Calculated properties

When an In atom (with a share of the trapped electrons; neighbours O at 2.05, 2.14 and 2.18 Å; nearest metal In at 2.93 Å; 2.65 Å from the defect) at an O vacancy holding one H (charge -1; as H on metal; the missing O was bonded to 3 In and 1 Ga; nearest metals Ga at 2.0 Å, In at 2.2 Å, In at 2.3 Å, In at 2.7 Å and In at 3.0 Å) in amorphous InGaZnO4 of low density (5.53 g/cm³) is calculated with r²SCAN ΔSCF (remark: not checked against measurements; a learned potential made the glass; metals trap two of the electrons, and in HSE06 such forms are almost never as stable as charge +1; without the cell's charged background, about 0.2 eV higher per unit of positive charge), the In 3d core-level binding energy shift relative to the In average in the defect-free film is -0.22 eV.